DFT results

Calculations on MgTlInSnS4 (space group I222) with rev-vdW-DF2 yield an enthalpy of formation of -0.72 eV atom⁻¹.
With HSE06, we obtain for ordered MgScMo0.5W0.5O4 (space group C2/m) (pressure: 15 GPa) (remark: not the ground state; doubtful) a calculated band-gap energy of 1.34 eV.
Calculations on ordered Sn0.25Si0.25Ge0.5 (space group P3m1) (+4.5% uniaxial deformation along [1-100]) with SG4 yield an average volume per atom of 25.2 Å3/atom.
With PBEsol, we obtain for potassium arsenide (space group P63/mmc) (same cell size and shape as K3P) a calculated band-gap energy of 0.22 eV.
Calculations on Ba3SrCa2S6 (space group Cm) with PBEsol yield a lowest zone-center optical phonon frequency (negative if imaginary) of 67.31 cm⁻¹, a mean electronic dielectric constant ε_∞ of 5.127 and a n_avg (long-wavelength limit, mean over directions) of 2.264.
Calculations on ordered TlGaSe1.5Te0.5 (space group R3m) (+2.4% isotropic strain within the (0001) plane) with r2SCAN+D3(BJ) (remark: without LO-TO splitting) yield an ω_max(Γ) of 275 cm⁻¹.
With rVV10, we obtain for ordered GaTe0.5Se0.5 (space group Pm) a D_calc of 5.009 g/cm3, an avg. NN distance r_NN of 2.543 angstrom, a cell length a of 6.921 angstrom, a b of 4.022 angstrom, a c-axis lattice parameter of 8.620 angstrom and a lattice angle β of the conventional cell of 107.0 °.
Calculations on AuRh (space group P-6m2) with HSE06 yield an average volume per atom of 16.1 Å3/atom.
Calculations on TaCuSi2 (space group P4/nmm) with HSE06 (remark: without LO-TO splitting) yield an ω_max(Γ) of 386 cm⁻¹.
Calculations on TePBr (space group P3m1) with r2SCAN+D4 yield an average volume per atom of 26.8 Å3/atom.
With r2SCAN, we obtain for V4Ni (space group C2/m) an enthalpy of formation of -0.06 eV atom⁻¹.
With PET-OMat-S (machine-learned potential), we obtain for TaPt (space group P4/nmm) an average volume per atom of 17.0 Å3/atom.
Calculations on Sc4P3Se (space group Pm-3m) with r2SCAN yield an average volume per atom of 19.2 Å3/atom.
With r2SCAN, we obtain for antifluorite potassium telluride (+1.5% uniaxial deformation along [001]) (remark: without LO-TO splitting) an ω_max(Γ) of 113 cm⁻¹.
Calculations on ordered SnPbS0.5SeTe0.5 (space group Pmm2) with r2SCAN yield an average volume per atom of 30.0 Å3/atom.
With HSE06, we obtain for ordered Sr1.5Ca0.5NF (space group R-3m) a calculated band-gap energy of 2.40 eV.
With r2SCAN, we obtain for V3CrSe8 (space group P-3m1) (remark: doubtful: it includes the strain energy of another functional's geometry) an excess enthalpy over a mechanical mixture of P-3m1 VSe2 and P-3m1 CrSe2 of 4.761 meV/atom.
Calculations on La3Fe6Si2Ge (space group C2/m) with PET-OMat-S (machine-learned potential) yield an average volume per atom of 18.7 Å3/atom.
With PET-OMAD-S (machine-learned potential), we obtain for BAl3AsSb3 (space group R3m) a Voigt–Reuss–Hill shear modulus of 32.51 GPa, a modulus of elasticity (Hill average) of 82.94 GPa, an elastic tensor component C11 of 103.4 GPa, an elastic tensor component C12 of 36.15 GPa, an elastic tensor component C13 of 36.60 GPa and an elastic tensor component C33 of 131.8 GPa.
Calculations on Ge3Si2C (space group P3m1) with LDA yield an average volume per atom of 17.9 Å3/atom.
Calculations on Y4MnFeZn2C2 (space group I4/mmm) with r2SCAN (remark: doubtful) yield a B_0 of 110 GPa.
With optB86b-vdW, we obtain for L12 Co3Pt a density of electronic states g(E) within roughly 0.4 eV on either side of the Fermi level of 1.211 states/eV per atom, a spin polarisation in the vicinity of the Fermi level of -56.31 % and a largest atomic spin magnetic moment of 1.707 μB.
With PBEsol, we obtain for Zr4N3 (space group Cmmm) a λ_ep of 0.398 and an electronic mean free path ℓ at room temperature of 6.829 nm.
Calculations on B3AlN3As (space group Pm) with SCAN yield a calculated band-gap energy of 0.00 eV.